First-principles data

| Compound | Case | Theory | Remark | Ionization energy [eV] |
|---|---|---|---|---|
| (0 1 0)-oriented anticotunnite Na2S surface | 6.5 Å thick | HSE06 | - | 4.76 |
| Ga8Te3SeS4 | sheet | vdW-DF | doubtful | 5.45 |